Relaxed structures from a DFT study of Ge on Rh's site at the 1/2⟨110⟩ edge dislocation in Rh (Fm-3m)

They can include metastable forms and reference structures, such as a clean host or a free molecule. Learned potentials proposed many of the starting structures, and made any amorphous part.

The defect in the dipole's cell (GeRh743), relaxed in PBEsol with the first 502 atoms held:
744
Lattice="41.6992 0 0 0.0692 26.1953 2.3156 0 0 9.2623" pbc="T T T"
Rh 16.78 1.034 0.742
Rh 36.153 1.019 0.745
Rh 14 1.176 0.719
Rh 11.214 1.309 0.691
Rh 22.491 7.32 0.716
Rh 25.157 7.276 0.715
Rh 27.825 7.275 0.715
Rh 30.493 7.317 0.715
Rh 19.832 7.403 0.717
Rh 33.156 7.396 0.716
Rh 17.188 7.516 0.725
Rh 35.806 7.503 0.72
Rh 38.43 7.634 0.739
Rh 25.084 0.738 0.801
Rh 27.861 0.737 0.801
Rh 22.314 0.795 0.788
Rh 30.628 0.792 0.788
Rh 19.55 0.901 0.766
Rh 33.389 0.894 0.767
Rh 14.578 7.658 0.751
Rh 12.017 7.824 0.811
Rh 41.007 7.792 0.788
Rh 1.848 7.905 0.868
Rh 4.384 7.889 0.949
Rh 9.481 7.899 0.9
Rh 6.939 7.875 0.963
Rh 7.033 3.547 1.344
Rh 12.718 3.399 1.441
Rh 1.308 3.503 1.411
Rh 9.903 3.521 1.391
Rh 4.162 3.551 1.354
Rh 23.942 16.073 1.432
Rh 26.51 16.068 1.42
Rh 29.078 16.066 1.433
Rh 23.738 2.932 1.529
Rh 26.478 2.904 1.532
Rh 29.216 2.93 1.529
Rh 20.998 3.008 1.517
Rh 31.953 3.004 1.519
Rh 18.252 3.119 1.499
Rh 34.696 3.109 1.502
Rh 37.447 3.234 1.481
Rh 15.493 3.253 1.474
Rh 40.213 3.371 1.452
Rh 21.224 9.548 1.485
Rh 23.859 9.484 1.477
Rh 26.498 9.463 1.474
Rh 29.138 9.481 1.477
Rh 31.776 9.541 1.483
Rh 18.597 9.649 1.496
Rh 34.407 9.638 1.492
Rh 15.987 9.783 1.515
Rh 37.022 9.764 1.509
Rh 13.395 9.936 1.548
Rh 21.361 16.123 1.467
Rh 31.661 16.115 1.47
Rh 34.248 16.243 1.51
Rh 18.775 16.253 1.508
Rh 16.181 16.405 1.539
Rh 10.809 10.058 1.59
Rh 13.569 16.535 1.557
Rh 5.607 5.671 1.94
Rh 2.731 5.662 2.002
Rh 8.459 5.662 1.965
Rh 11.401 5.601 2.108
Rh 25.235 18.293 2.093
Rh 27.79 18.286 2.097
Rh 16.992 5.339 2.244
Rh 35.967 5.327 2.25
Rh 14.24 5.472 2.208
Rh 38.702 5.452 2.223
Rh 41.498 5.583 2.156
Rh 22.575 11.704 2.241
Rh 25.194 11.664 2.229
Rh 27.812 11.662 2.229
Rh 30.432 11.698 2.241
Rh 22.695 18.273 2.163
Rh 30.329 18.262 2.172
Rh 20.159 18.365 2.249
Rh 22.426 5.138 2.272
Rh 25.132 5.09 2.277
Rh 27.836 5.09 2.277
Rh 30.541 5.136 2.273
Rh 19.714 5.225 2.262
Rh 33.25 5.219 2.264
Rh 19.958 11.789 2.258
Rh 33.052 11.78 2.257
Rh 17.351 11.916 2.278
Rh 35.662 11.901 2.276
Rh 14.754 12.065 2.305
Rh 12.157 12.201 2.336
Rh 32.866 18.359 2.256
Rh 17.592 18.531 2.305
Rh 14.976 18.669 2.328
Rh 18.145 25.012 2.33
Rh 34.92 25 2.33
Rh 15.367 25.154 2.306
Rh 12.598 25.284 2.283
Rh 23.721 24.787 2.385
Rh 26.539 24.764 2.396
Rh 29.353 24.784 2.384
Rh 20.931 24.876 2.357
Rh 32.139 24.871 2.355
Rh 15.391 1.105 3.046
Rh 37.538 1.086 3.05
Rh 12.607 1.247 3.021
Rh 9.82 1.358 2.991
Rh 23.824 7.293 3.031
Rh 26.491 7.27 3.03
Rh 29.16 7.291 3.031
Rh 21.16 7.357 3.032
Rh 31.826 7.352 3.031
Rh 34.484 7.447 3.033
Rh 18.507 7.456 3.035
Rh 15.878 7.583 3.05
Rh 37.122 7.566 3.042
Rh 21.312 13.932 3.018
Rh 23.912 13.874 2.99
Rh 26.507 13.86 2.98
Rh 29.102 13.869 2.991
Rh 31.704 13.924 3.019
Rh 34.305 14.039 3.05
Rh 26.473 0.73 3.118
Rh 20.932 0.843 3.093
Rh 23.698 0.76 3.112
Rh 29.246 0.758 3.112
Rh 32.009 0.839 3.093
Rh 18.166 0.966 3.069
Rh 34.77 0.955 3.071
Rh 13.291 7.742 3.093
Rh 39.725 7.71 3.074
Rh 0.58 7.864 3.14
Rh 18.713 14.05 3.051
Rh 16.117 14.2 3.079
Rh 13.514 14.338 3.102
Rh 16.527 20.783 3.133
Rh 13.798 20.905 3.111
Rh 3.115 7.908 3.229
Rh 10.748 7.88 3.169
Rh 19.302 20.645 3.183
Rh 33.753 20.635 3.176
Rh 5.66 7.875 3.282
Rh 8.213 7.888 3.255
Rh 22.202 20.537 3.324
Rh 30.872 20.53 3.307
Rh 25.11 20.503 3.421
Rh 27.954 20.499 3.417
Rh 2.727 3.541 3.696
Rh 5.598 3.55 3.658
Rh 8.47 3.543 3.677
Rh 11.318 3.47 3.736
Rh 25.227 16.07 3.738
Rh 27.792 16.065 3.739
Rh 25.108 2.911 3.847
Rh 27.847 2.91 3.847
Rh 22.369 2.965 3.84
Rh 30.584 2.962 3.841
Rh 19.627 3.06 3.824
Rh 33.324 3.054 3.827
Rh 16.875 3.184 3.803
Rh 36.07 3.17 3.808
Rh 14.108 3.325 3.774
Rh 38.828 3.302 3.783
Rh 41.604 3.441 3.75
Rh 22.541 9.511 3.796
Rh 25.179 9.468 3.791
Rh 27.818 9.467 3.79
Rh 30.457 9.506 3.795
Rh 19.909 9.594 3.805
Rh 33.093 9.586 3.803
Rh 17.29 9.713 3.82
Rh 35.717 9.698 3.815
Rh 38.323 9.835 3.837
Rh 14.689 9.859 3.846
Rh 22.653 16.088 3.763
Rh 30.368 16.08 3.765
Rh 20.069 16.18 3.804
Rh 32.954 16.171 3.806
Rh 17.48 16.331 3.841
Rh 12.102 10.006 3.884
Rh 9.517 10.087 3.924
Rh 14.877 16.474 3.865
Rh 20.824 22.717 3.941
Rh 32.239 22.713 3.938
Rh 18.038 22.864 3.904
Rh 15.274 23.003 3.876
Rh 23.664 22.631 3.999
Rh 26.537 22.621 4.026
Rh 29.408 22.625 3.994
Rh 9.921 5.642 4.338
Rh 4.181 5.672 4.271
Rh 7.027 5.668 4.258
Rh 1.252 5.631 4.398
Rh 23.962 18.278 4.437
Rh 26.513 18.297 4.4
Rh 29.061 18.266 4.444
Rh 15.623 5.404 4.545
Rh 12.839 5.542 4.488
Rh 40.089 5.519 4.515
Rh 26.503 11.659 4.543
Rh 21.428 18.301 4.524
Rh 31.596 18.293 4.532
Rh 23.779 5.109 4.591
Rh 26.484 5.084 4.593
Rh 29.188 5.107 4.591
Rh 21.071 5.178 4.583
Rh 31.895 5.173 4.585
Rh 18.355 5.279 4.57
Rh 34.607 5.27 4.573
Rh 37.33 5.388 4.554
Rh 21.266 11.741 4.565
Rh 23.885 11.679 4.55
Rh 29.122 11.675 4.55
Rh 31.743 11.733 4.564
Rh 18.653 11.848 4.583
Rh 34.359 11.836 4.581
Rh 16.052 11.989 4.606
Rh 13.456 12.138 4.636
Rh 18.882 18.449 4.597
Rh 16.289 18.604 4.635
Rh 16.755 25.083 4.633
Rh 13.981 25.221 4.61
Rh 22.324 24.823 4.688
Rh 25.126 24.769 4.709
Rh 27.951 24.767 4.708
Rh 30.748 24.82 4.686
Rh 19.538 24.941 4.658
Rh 33.53 24.933 4.658
Rh 11.214 1.309 5.322
Rh 22.491 7.32 5.347
Rh 25.157 7.276 5.346
Rh 27.825 7.275 5.346
Rh 30.493 7.317 5.347
Rh 19.832 7.403 5.348
Rh 33.156 7.396 5.347
Rh 22.613 13.896 5.318
Rh 25.21 13.864 5.298
Rh 27.803 13.86 5.298
Rh 30.403 13.889 5.319
Rh 20.012 13.984 5.35
Rh 25.084 0.738 5.432
Rh 27.861 0.737 5.432
Rh 22.314 0.795 5.419
Rh 30.628 0.792 5.419
Rh 19.55 0.901 5.397
Rh 33.389 0.894 5.398
Rh 16.78 1.034 5.373
Rh 36.153 1.019 5.376
Rh 14 1.176 5.35
Rh 17.188 7.516 5.356
Rh 35.806 7.503 5.351
Rh 38.43 7.634 5.37
Rh 14.578 7.658 5.382
Rh 12.017 7.824 5.443
Rh 41.007 7.792 5.419
Rh 33.005 13.975 5.351
Rh 17.415 14.124 5.381
Rh 14.817 14.272 5.407
Rh 15.16 20.847 5.436
Rh 1.848 7.905 5.5
Rh 9.481 7.899 5.531
Rh 32.336 20.574 5.542
Rh 17.906 20.715 5.468
Rh 4.384 7.889 5.58
Rh 6.939 7.875 5.594
Rh 20.728 20.582 5.555
Rh 23.672 20.511 5.707
Rh 26.531 20.5 5.743
Rh 29.397 20.505 5.696
Rh 1.308 3.503 6.042
Rh 7.033 3.547 5.975
Rh 9.903 3.521 6.022
Rh 4.162 3.551 5.985
Rh 20.998 3.008 6.148
Rh 18.252 3.119 6.13
Rh 34.696 3.109 6.133
Rh 37.447 3.234 6.112
Rh 15.493 3.252 6.105
Rh 12.718 3.399 6.072
Rh 40.213 3.371 6.083
Rh 21.224 9.548 6.116
Rh 23.859 9.484 6.108
Rh 26.498 9.463 6.105
Rh 29.138 9.481 6.108
Rh 31.776 9.541 6.114
Rh 18.597 9.649 6.127
Rh 34.407 9.638 6.123
Rh 15.987 9.783 6.147
Rh 37.022 9.764 6.14
Rh 21.361 16.123 6.098
Rh 23.942 16.073 6.063
Rh 26.51 16.068 6.051
Rh 29.078 16.066 6.064
Rh 31.661 16.115 6.101
Rh 34.248 16.243 6.141
Rh 18.775 16.253 6.139
Rh 23.738 2.932 6.16
Rh 26.478 2.904 6.163
Rh 29.216 2.93 6.161
Rh 31.953 3.004 6.15
Rh 13.395 9.936 6.179
Rh 10.809 10.058 6.221
Rh 16.181 16.405 6.17
Rh 13.569 16.535 6.188
Rh 19.427 22.79 6.237
Rh 33.633 22.782 6.235
Rh 16.654 22.935 6.205
Rh 13.897 23.066 6.181
Rh 25.101 22.624 6.336
Rh 27.972 22.62 6.333
Rh 22.235 22.659 6.284
Rh 30.832 22.655 6.279
Rh 2.731 5.662 6.633
Rh 5.607 5.671 6.571
Rh 8.459 5.662 6.597
Rh 11.401 5.601 6.739
Rh 25.235 18.293 6.724
Rh 27.79 18.286 6.728
Rh 14.24 5.472 6.839
Rh 41.498 5.583 6.787
Rh 22.695 18.273 6.794
Rh 30.329 18.262 6.803
Rh 22.426 5.138 6.903
Rh 25.132 5.09 6.908
Rh 27.836 5.09 6.908
Rh 30.541 5.136 6.904
Rh 19.714 5.225 6.893
Rh 33.25 5.219 6.895
Rh 16.992 5.339 6.875
Rh 35.967 5.327 6.881
Rh 38.702 5.452 6.854
Rh 22.575 11.704 6.872
Rh 25.194 11.664 6.86
Rh 27.812 11.662 6.861
Rh 30.432 11.698 6.872
Rh 19.958 11.789 6.889
Rh 33.052 11.78 6.888
Rh 17.351 11.916 6.909
Rh 35.662 11.901 6.907
Rh 14.754 12.065 6.936
Rh 20.159 18.365 6.88
Rh 32.866 18.359 6.887
Rh 17.592 18.531 6.936
Rh 15.367 25.154 6.937
Rh 12.598 25.284 6.914
Rh 12.157 12.201 6.967
Rh 14.976 18.669 6.959
Rh 23.721 24.787 7.016
Rh 26.539 24.764 7.027
Rh 29.353 24.784 7.015
Rh 20.931 24.876 6.988
Rh 32.139 24.871 6.986
Rh 18.145 25.012 6.961
Rh 34.92 25 6.961
Rh 9.82 1.358 7.622
Rh 21.312 13.932 7.649
Rh 23.912 13.874 7.621
Rh 26.507 13.86 7.611
Rh 29.102 13.869 7.622
Rh 31.704 13.924 7.65
Rh 26.473 0.73 7.749
Rh 20.932 0.843 7.724
Rh 23.698 0.76 7.743
Rh 29.246 0.758 7.742
Rh 32.009 0.839 7.724
Rh 18.166 0.966 7.7
Rh 34.77 0.955 7.702
Rh 15.391 1.105 7.677
Rh 37.538 1.086 7.681
Rh 12.607 1.247 7.652
Rh 23.824 7.293 7.662
Rh 26.491 7.27 7.661
Rh 29.16 7.291 7.662
Rh 21.16 7.357 7.663
Rh 31.826 7.352 7.662
Rh 34.484 7.447 7.663
Rh 18.507 7.456 7.666
Rh 15.878 7.583 7.681
Rh 37.122 7.566 7.673
Rh 13.291 7.742 7.723
Rh 39.725 7.71 7.705
Rh 34.305 14.039 7.682
Rh 18.713 14.05 7.682
Rh 16.117 14.2 7.711
Rh 13.514 14.338 7.733
Rh 13.798 20.905 7.742
Rh 0.58 7.864 7.771
Rh 10.748 7.88 7.8
Rh 19.302 20.645 7.814
Rh 33.753 20.635 7.808
Rh 16.527 20.783 7.764
Rh 3.115 7.909 7.86
Rh 5.66 7.875 7.913
Rh 8.213 7.888 7.885
Rh 30.872 20.53 7.938
Rh 22.202 20.537 7.955
Rh 27.955 20.499 8.048
Rh 25.11 20.503 8.052
Rh 2.727 3.541 8.327
Rh 5.598 3.55 8.288
Rh 8.47 3.543 8.308
Rh 16.874 3.183 8.434
Rh 36.07 3.17 8.439
Rh 14.108 3.325 8.405
Rh 38.828 3.302 8.414
Rh 41.604 3.441 8.381
Rh 11.318 3.469 8.366
Rh 22.541 9.511 8.427
Rh 25.179 9.468 8.421
Rh 27.818 9.467 8.421
Rh 30.457 9.506 8.426
Rh 19.909 9.594 8.436
Rh 33.093 9.586 8.434
Rh 35.717 9.698 8.446
Rh 22.653 16.088 8.394
Rh 25.227 16.07 8.369
Rh 27.792 16.065 8.37
Rh 30.368 16.08 8.396
Rh 20.069 16.18 8.434
Rh 32.954 16.171 8.437
Rh 25.108 2.911 8.478
Rh 27.847 2.91 8.478
Rh 22.369 2.965 8.471
Rh 30.584 2.962 8.472
Rh 19.627 3.06 8.455
Rh 33.324 3.054 8.457
Rh 17.29 9.713 8.451
Rh 38.323 9.835 8.468
Rh 14.689 9.859 8.477
Rh 12.102 10.006 8.515
Rh 17.48 16.331 8.471
Rh 14.877 16.474 8.496
Rh 18.038 22.864 8.535
Rh 15.274 23.003 8.507
Rh 9.517 10.087 8.555
Rh 23.664 22.631 8.631
Rh 29.408 22.625 8.625
Rh 20.824 22.717 8.572
Rh 32.239 22.713 8.569
Rh 26.537 22.621 8.657
Rh 4.181 5.672 8.902
Rh 7.027 5.668 8.889
Rh 1.251 5.631 9.029
Rh 9.921 5.642 8.969
Rh 26.513 18.297 9.031
Rh 12.839 5.542 9.119
Rh 40.089 5.519 9.145
Rh 23.962 18.278 9.068
Rh 29.061 18.266 9.075
Rh 23.779 5.109 9.221
Rh 26.484 5.084 9.224
Rh 29.188 5.107 9.222
Rh 21.071 5.178 9.214
Rh 31.895 5.173 9.216
Rh 18.355 5.279 9.201
Rh 34.607 5.27 9.204
Rh 15.623 5.404 9.176
Rh 37.33 5.388 9.185
Rh 21.266 11.741 9.196
Rh 23.885 11.679 9.181
Rh 26.503 11.659 9.174
Rh 29.122 11.675 9.181
Rh 31.743 11.733 9.195
Rh 18.653 11.848 9.214
Rh 34.359 11.836 9.212
Rh 16.052 11.989 9.237
Rh 21.428 18.301 9.155
Rh 31.596 18.293 9.163
Rh 18.882 18.449 9.228
Rh 13.981 25.221 9.241
Rh 13.456 12.138 9.266
Rh 16.289 18.604 9.266
Rh 22.324 24.823 9.319
Rh 25.126 24.769 9.34
Rh 27.95 24.767 9.339
Rh 30.748 24.82 9.317
Rh 19.538 24.941 9.289
Rh 33.53 24.933 9.288
Rh 16.755 25.083 9.264
Rh 22.613 13.896 9.949
Rh 25.21 13.864 9.928
Rh 27.803 13.861 9.929
Rh 30.403 13.889 9.95
Rh 20.012 13.984 9.981
Rh 33.005 13.975 9.982
Rh 17.415 14.124 10.012
Rh 14.817 14.272 10.038
Rh 17.906 20.715 10.099
Rh 15.16 20.847 10.066
Rh 20.728 20.582 10.186
Rh 32.336 20.574 10.173
Rh 23.673 20.511 10.338
Rh 29.397 20.505 10.327
Rh 26.531 20.5 10.374
Rh 16.654 22.935 10.836
Rh 13.897 23.066 10.812
Rh 22.235 22.659 10.915
Rh 30.833 22.655 10.91
Rh 19.427 22.79 10.867
Rh 33.633 22.782 10.866
Rh 25.101 22.624 10.966
Rh 27.972 22.619 10.964
Rh 38.925 1.153 0.724
Rh 0.006 1.285 0.7
Rh 2.791 1.38 0.671
Rh 5.601 1.407 0.655
Rh 8.422 1.389 0.664
Rh 39.621 9.911 1.538
Rh 36.844 16.389 1.539
Rh 0.508 10.043 1.577
Rh 3.093 10.103 1.612
Rh 5.663 10.102 1.631
Rh 8.229 10.1 1.623
Rh 39.457 16.518 1.558
Rh 0.386 16.616 1.569
Rh 10.941 16.632 1.567
Rh 3.026 16.684 1.573
Rh 5.667 16.706 1.579
Rh 8.304 16.691 1.575
Rh 4.287 25.432 2.25
Rh 7.062 25.436 2.249
Rh 38.263 12.042 2.299
Rh 40.863 12.184 2.33
Rh 35.437 18.519 2.308
Rh 38.055 18.652 2.327
Rh 1.668 18.844 2.337
Rh 12.331 18.779 2.334
Rh 40.706 18.76 2.33
Rh 4.333 18.893 2.336
Rh 7.001 18.895 2.331
Rh 9.672 18.857 2.333
Rh 37.693 25.135 2.308
Rh 40.459 25.262 2.287
Rh 1.519 25.371 2.265
Rh 9.834 25.385 2.26
Rh 1.766 12.27 2.359
Rh 4.365 12.305 2.382
Rh 6.958 12.312 2.388
Rh 9.556 12.28 2.368
Rh 40.314 1.221 3.028
Rh 1.398 1.34 3.001
Rh 4.191 1.401 2.977
Rh 7.015 1.404 2.972
Rh 36.903 14.182 3.077
Rh 39.504 14.317 3.098
Rh 0.42 14.419 3.114
Rh 10.901 14.439 3.119
Rh 3.044 14.489 3.134
Rh 5.666 14.505 3.138
Rh 8.283 14.495 3.134
Rh 36.52 20.767 3.131
Rh 39.247 20.884 3.112
Rh 0.261 20.986 3.098
Rh 11.085 21.004 3.097
Rh 2.969 21.064 3.085
Rh 5.671 21.086 3.088
Rh 8.375 21.065 3.092
Rh 35.544 16.318 3.842
Rh 1.569 23.202 3.842
Rh 9.783 23.215 3.84
Rh 4.302 23.259 3.834
Rh 7.042 23.262 3.835
Rh 40.914 9.982 3.871
Rh 1.802 10.083 3.912
Rh 4.38 10.105 3.941
Rh 6.946 10.1 3.945
Rh 38.147 16.454 3.865
Rh 12.256 16.589 3.878
Rh 40.77 16.571 3.876
Rh 1.705 16.652 3.887
Rh 4.344 16.701 3.893
Rh 6.985 16.704 3.89
Rh 9.624 16.665 3.886
Rh 35.018 22.852 3.903
Rh 37.778 22.985 3.877
Rh 12.524 23.124 3.856
Rh 40.528 23.103 3.858
Rh 36.963 11.97 4.603
Rh 39.561 12.114 4.629
Rh 34.147 18.441 4.602
Rh 36.748 18.588 4.637
Rh 13.654 18.728 4.647
Rh 39.374 18.71 4.649
Rh 0.335 18.806 4.65
Rh 10.995 18.823 4.65
Rh 36.308 25.068 4.634
Rh 39.076 25.2 4.612
Rh 0.139 25.321 4.59
Rh 11.216 25.34 4.586
Rh 2.901 25.405 4.571
Rh 5.674 25.443 4.563
Rh 8.45 25.418 4.568
Rh 0.463 12.232 4.66
Rh 10.856 12.248 4.668
Rh 3.066 12.298 4.689
Rh 5.663 12.307 4.704
Rh 8.257 12.299 4.696
Ge 3.001 18.883 4.651
Rh 5.669 18.9 4.651
Rh 8.341 18.882 4.651
Rh 0.005 1.285 5.331
Rh 2.791 1.378 5.303
Rh 5.602 1.407 5.286
Rh 8.42 1.388 5.295
Rh 38.927 1.151 5.354
Rh 35.604 14.11 5.38
Rh 38.204 14.253 5.404
Rh 12.209 14.394 5.426
Rh 40.814 14.378 5.422
Rh 1.734 14.461 5.439
Rh 9.59 14.473 5.443
Rh 37.884 20.83 5.435
Rh 40.604 20.939 5.42
Rh 1.615 21.027 5.408
Rh 9.731 21.042 5.409
Rh 12.44 20.958 5.418
Rh 4.322 21.081 5.403
Rh 7.025 21.083 5.406
Rh 4.353 14.503 5.451
Rh 6.971 14.509 5.452
Rh 35.145 20.702 5.464
Rh 2.935 23.235 6.149
Rh 5.68 23.273 6.15
Rh 39.62 9.909 6.169
Rh 0.509 10.042 6.208
Rh 3.093 10.102 6.245
Rh 36.844 16.388 6.171
Rh 39.458 16.52 6.187
Rh 0.389 16.617 6.197
Rh 10.941 16.632 6.198
Rh 3.025 16.677 6.207
Rh 5.665 16.706 6.207
Rh 8.303 16.693 6.204
Rh 36.4 22.92 6.205
Rh 39.15 23.047 6.182
Rh 0.193 23.16 6.165
Rh 8.416 23.246 6.152
Rh 11.153 23.174 6.163
Rh 5.663 10.101 6.262
Rh 8.23 10.098 6.254
Rh 38.263 12.042 6.93
Rh 35.437 18.518 6.939
Rh 37.693 25.136 6.939
Rh 40.462 25.258 6.916
Rh 1.521 25.37 6.896
Rh 4.285 25.432 6.882
Rh 7.059 25.432 6.878
Rh 9.834 25.386 6.892
Rh 40.862 12.181 6.959
Rh 1.765 12.27 6.991
Rh 4.366 12.305 7.014
Rh 6.959 12.308 7.017
Rh 9.556 12.28 6.999
Rh 38.055 18.652 6.962
Rh 1.669 18.843 6.964
Rh 12.331 18.779 6.965
Rh 40.706 18.764 6.97
Rh 4.333 18.891 6.964
Rh 7.001 18.899 6.97
Rh 9.672 18.858 6.968
Rh 1.398 1.34 7.631
Rh 4.191 1.401 7.607
Rh 7.015 1.404 7.604
Rh 40.314 1.221 7.659
Rh 36.903 14.182 7.708
Rh 39.507 14.318 7.729
Rh 0.424 14.427 7.747
Rh 39.246 20.886 7.74
Rh 0.258 20.987 7.725
Rh 11.085 21.004 7.729
Rh 2.968 21.055 7.721
Rh 5.675 21.088 7.716
Rh 8.376 21.067 7.72
Rh 10.9 14.44 7.75
Rh 3.044 14.483 7.768
Rh 5.662 14.512 7.77
Rh 8.281 14.496 7.764
Rh 36.519 20.767 7.762
Rh 40.914 9.982 8.503
Rh 1.802 10.083 8.544
Rh 35.544 16.317 8.473
Rh 38.148 16.456 8.496
Rh 12.257 16.588 8.509
Rh 40.77 16.572 8.508
Rh 1.707 16.657 8.521
Rh 4.345 16.702 8.526
Rh 6.985 16.704 8.522
Rh 9.624 16.666 8.518
Rh 35.018 22.852 8.534
Rh 37.778 22.985 8.508
Rh 12.524 23.124 8.487
Rh 40.524 23.104 8.49
Rh 1.565 23.198 8.468
Rh 9.783 23.215 8.472
Rh 4.306 23.256 8.46
Rh 7.045 23.263 8.467
Rh 4.38 10.105 8.573
Rh 6.946 10.1 8.577
Rh 36.963 11.97 9.233
Rh 34.145 18.441 9.233
Rh 39.076 25.2 9.244
Rh 0.139 25.32 9.223
Rh 11.216 25.34 9.218
Rh 2.902 25.401 9.206
Rh 5.674 25.441 9.195
Rh 8.45 25.417 9.2
Rh 39.562 12.114 9.26
Rh 0.463 12.234 9.29
Rh 10.856 12.248 9.299
Rh 3.066 12.301 9.317
Rh 5.663 12.31 9.333
Rh 8.257 12.299 9.326
Rh 36.741 18.588 9.268
Rh 13.656 18.728 9.279
Rh 39.373 18.71 9.28
Rh 0.328 18.807 9.281
Rh 11.003 18.823 9.281
Rh 3.001 18.873 9.282
Rh 5.677 18.9 9.282
Rh 8.342 18.882 9.282
Rh 36.308 25.068 9.266
Rh 35.604 14.11 10.011
Rh 38.203 14.252 10.035
Rh 1.615 21.024 10.036
Rh 9.73 21.041 10.04
Rh 12.441 20.958 10.05
Rh 4.319 21.076 10.031
Rh 7.024 21.083 10.037
Rh 12.209 14.394 10.057
Rh 40.812 14.377 10.052
Rh 1.732 14.464 10.075
Rh 4.355 14.506 10.087
Rh 6.973 14.508 10.083
Rh 9.591 14.473 10.074
Rh 35.145 20.702 10.095
Rh 37.885 20.829 10.066
Rh 40.603 20.939 10.051
Rh 36.4 22.92 10.836
Rh 39.153 23.046 10.814
Rh 0.2 23.154 10.795
Rh 2.935 23.24 10.777
Rh 8.413 23.245 10.784
Rh 11.153 23.174 10.794
Rh 5.672 23.266 10.78
